bare β-Ga2O3(010), surface Ga atom (bonded to 3 O, and to Cl of the adsorbate; 0.1 Å above the adsorbate-free surface's top heavy atom; Ga-O 1.77 to 1.91 Å, Ga-adsorbate Cl 2.30 Å; one of 2 alike) beside reacted ZrCl4 (split into Cl3Zr (on Ga and O) and Cl (on Ga)), coverage 0.73 per nm² | r²SCAN ΔSCF on r²SCAN+rVV10 geometries (remark: its lab check passed, but had no case like this; the surface is metastable, as it has a lower form; its calibration, in a metal, may not carry over; other products may be lower) | binding energy Eb of the gallium 2p3/2 level with respect to the vacuum level of the surface without adsorbates (calibrated to one measured line) 1123.23 eV
bare GaN(10-10), surface Ga atom (bonded to 3 N, and to O of the adsorbate; level with the adsorbate-free surface's top heavy atom; Ga-N 1.91 to 1.94 Å, Ga-adsorbate O 2.08 Å) beside intact adsorbed CO2, coverage 1.01 per nm² | PBEsol ΔSCF on r²SCAN+rVV10 geometries (remark: its lab check passed, but had no case like this; its calibration, in a metal, may not carry over) | binding energy Eb of the gallium 2p3/2 level with respect to the vacuum level of the surface without adsorbates (calibrated to one measured line) 1122.49 eV